Computed values

Crystal & Symmetry & System & Theory & Remark & Result \\
\hline
gold & Fm$\bar{3}$m & Ti$_{Au}$ center & PBEsol on r2SCAN geometries & not checked against measurements; a moment differs between the k-meshes & solution energy (against bulk Ti) -1.35 eV \\
cubic aluminum arsenide & - & H$_{i}$-V$_{As}$ pair, in the q = 0 charge state & DFT (r2SCAN) & the vacancy's electrons may be shared out unevenly & Bader charge of Al (mean over 2 atoms 2.0 Å from the defect's centre) 1.98 e; Bader charge of Al (mean over 2 atoms 2.6 Å from the defect's centre) 1.32 e; Bader charge of As (mean over 4 atoms 3.6 Å from the defect's centre) -1.98 e; Bader charge of As (mean over 3 atoms 3.8 Å from the defect's centre) -1.93 e; Bader charge of As (one atom 3.9 Å from the defect's centre) -1.95 e; Bader charge of Al (mean over 2 atoms 4.2 Å from the defect's centre) 2.00 e \\